{"formula": "CHfN₂Ti₂", "sg": "P3̄m1", "xc": "DFT-PBEsol", "N(E) within ~0.2 eV of EF [states/eV per atom]": 0.332, "G_VRH [GPa]": 187.1, "polycrystalline Young's modulus (Hill) [GPa]": 454.6, "C11 [GPa]": 500.2, "C12 [GPa]": 122.2, "C13 [GPa]": 164.3}
{"formula": "Na-Pd compound NaPd", "sg": "Fd3̄m", "xc": "AM05+SOC", "remark": "doubtful", "N(E) within ~0.2 eV of EF [states/eV per atom]": 0.379}